Calculated properties

With r2SCAN meta-GGA, we obtain for H in an interstitial position (Hᵢ) in fluorite CaF₂ (charge +1, D2h symmetry, local vibrational mode: the 3rd highest of 3, a bend or wag of H across its bonds to F and F) an isotope shift of the harmonic wavenumber (D in place of the defect's H) of -273.0 cm-1 and a harmonic H/D wavenumber ratio (D in place of the defect's H) of 1.370.